First-principles data

Within HSE06, GdY17Ga6O36 (Cm) is found to have a computed E$_{g}$ of 5.42 eV.